compound	symmetry	system	method	calculated widest band gap in the vicinity of the Fermi level [eV]	calculated electronic gap between occupied and empty levels [eV]
Cu2HgSiS3Te	Cm	Sb replacing Si, 1 in 4	r2SCAN+D3(BJ)	0.411	0.000